Compound & Space group & Case & Functional & Remark & Result \\
\hline
Li$_{3}$N(10$\bar{1}$0) (P6/mmm) covered by Bi$_{2}$Te$_{2}$Se(0001) (R$\bar{3}$m) & - & - & r2SCAN+rVV10 & - & interfacial dipole energy 1.83 eV \\
MnIn$_{2}$Cl$_{2}$F$_{2}$ & C2/m & - & r2SCAN+SOC & - & orbital moment of Mn with magnetisation in the [1 −0.06 0.31] direction 0.005 Bohr magnetons; orbital moment of Mn with magnetisation in the [0.08 0.03 1] direction 0.003 Bohr magnetons \\
Ag4AuGa & Amm2 & 197Au Mössbauer spectrum & r2SCAN & - & Au quadrupole splitting -0.47 mm/s; V$_{zz}$(Au) -4.42 ×10²¹ V/m²; asymmetry parameter of the electric field gradient at Au 0.16 \\
La2AuZn5 & Cmcm & 197Au Mössbauer spectrum & r2SCAN & - & Au quadrupole splitting 3.97 mm/s; V$_{zz}$(Au) 36.4 ×10²¹ V/m²; asymmetry parameter of the electric field gradient at Au 0.42 \\
NiCu$_{2}$Au$_{4}$ & I4/mmm & - & r2SCAN & - & V$_{zz}$(Au) 16.3 ×10²¹ V/m²; asymmetry parameter of the electric field gradient at Au 0.14; Au quadrupolar coupling magnitude 216 MHz; highest pure quadrupole resonance frequency of gold 108 MHz \\
amorphous Ge$_{0.28}$Si$_{0.06}$Sb$_{0.07}$Te$_{0.59}$ & - & - & r2SCAN with HSE06's shift & a learned potential made the glass; this method failed a lab check: Tauc gap, between like materials & computed Tauc gap 0.663 eV \\
Ba$_{4}$Zn$_{3}$Ga$_{2}$ & C2/m & - & r2SCAN & - & Zn–Ga nearest-neighbor distance 2.62 Å; shortest Zn–Zn distance 2.64 Å; Ba–Ga nearest-neighbor distance 3.44 Å \\
NiIrSi & Pnma & - & r2SCAN & - & V$_{zz}$(Ir) 9.82 ×10²¹ V/m²; asymmetry parameter of the electric field gradient at Ir 0.15 \\
Ag$_{2}$FeSn$_{3}$Se$_{8}$ & R$\bar{3}$m & - & r2SCAN & - & average Bader charge of Ag 0.35 e; average Bader charge of Fe 1.07 e; average Bader charge of Sn 1.34 e; average Bader charge of Se -0.72 e \\
HfMnAl$_{2}$ & Cmcm & - & r2SCAN+SOC & - & Hf orbital moment for magnetization along the b axis -0.020 Bohr magnetons; Mn orbital moment for magnetization along the b axis 0.029 Bohr magnetons; Al orbital moment for magnetization along the b axis -0.003 Bohr magnetons; orbital moment per Hf atom (M ∥ a) -0.041 Bohr magnetons; orbital moment per Mn atom (M ∥ a) 0.040 Bohr magnetons; orbital moment per Al atom (M ∥ a) -0.001 Bohr magnetons \\
TiNbO$_{4}$ & I$\bar{4}$m2 & - & r2SCAN+U & - & spin polarization P of the electric current 24 % \\
VFeRuGe & F-43m & - & r2SCAN+SOC & - & magnetocrystalline anisotropy constant -0.28 MJ/m³; E$_{MAE}$ -0.088 meV per magnetic atom \\
Ce$_{2}$CrIrP$_{2}$O$_{2}$ & P$\bar{4}$m2 & - & r2SCAN & - & Ir quadrupolar coupling magnitude 206 MHz; highest pure quadrupole resonance frequency of iridium 103 MHz; asymmetry parameter of the electric field gradient at P 0.16 \\
sodium thallium ruthenium chloride NaTl2RuCl6 & Fm-3m & - & r2SCAN+rVV10 & - & average Bader volume of Na 8.1 Å^3; average Bader volume of Tl 31.3 Å^3; average Bader volume of Ru 13.0 Å^3; average Bader volume of Cl 27.5 Å^3 \\
Sr$_{2}$MgGe$_{2}$O$_{7}$ melilite & - & holes & r2SCAN+SOC & The holes are so heavy that they may hop rather than move in bands, which the calculation assumes & maximum PF/τ at 300 K 15 ×10¹⁰ W/(m K² s); maximum PF/τ at 600 K 16 ×10¹⁰ W/(m K² s); maximum PF/τ at 900 K 14 ×10¹⁰ W/(m K² s) \\
C$_{18}$H$_{15}$F$_{4}$IrNO & P$\bar{1}$ & 193Ir Mössbauer spectrum & r2SCAN+rVV10 & - & Ir quadrupole splitting 4.05 mm/s; V$_{zz}$(Ir) 25.2 ×10²¹ V/m²; asymmetry parameter of the electric field gradient at Ir 0.50 \\
monoclinic hafnium oxide & P2$_{1}$/c & Nb incorporated on the Hf sublattice (NbHf), Δμ at the growth limit of lowest defect ΔH$_{f}$ & r2SCAN with HSE06 band edges & - & charge-state +1 formation energy (E$_{F}$ at the VB maximum) -3.37 eV; charge-state 0 formation energy (E$_{F}$ at the VB maximum) 0.44 eV; charge-state -1 formation energy (E$_{F}$ at the VB maximum) 4.90 eV; charge-state -2 formation energy (E$_{F}$ at the VB maximum) 10.55 eV; charge-state -3 formation energy (E$_{F}$ at the VB maximum) 16.44 eV \\
CaCr4C4 & I4/m & - & r2SCAN & - & paramagnetic Curie–Weiss temperature 243 K \\
LaAuGa$_{3}$ & Cmcm & - & r2SCAN & - & Au quadrupolar coupling magnitude 34.1 MHz; highest pure quadrupole resonance frequency of gold 18.3 MHz \\
MgMnRuGa & F$\bar{4}$3m & - & r2SCAN+SOC & - & magnetocrystalline anisotropy constant -0.20 MJ/m³; E$_{MAE}$ -0.073 meV per magnetic atom \\
Ta$_{3}$Fe$_{8}$Pt & R3m & - & r2SCAN & - & V$_{zz}$(Pt) 0.02 ×10²¹ V/m² \\
VCo$_{3}$ & P6$_{3}$/mmc & - & r2SCANh & - & enthalpy of formation 0.04 eV per atom \\
AgMnOTe & P4/nmm & - & r2SCAN+SOC & - & Mn orbital magnetic moment (spin quantization axis along c) -0.012 Bohr magnetons; orbital magnetic moment of manganese with spins along [110] 0.008 Bohr magnetons; orbital magnetic moment of tellurium with spins along [110] -0.007 Bohr magnetons \\
FeAuAl$_{2}$ & P4/mmm & 197Au Mössbauer spectrum & r2SCAN & - & Au quadrupole splitting 1.95 mm/s; V$_{zz}$(Au) 18.4 ×10²¹ V/m²; asymmetry parameter of the electric field gradient at Au 0.00 \\